Calculated properties

orthorhombic silicon carbodiimide nitride [Aea2], chlorine at an interstitial site (Clᵢ) by r²SCAN (remark: this charge state isn't settled) → nearest-neighbour Cl–C distance, charge state -3 1.91 Å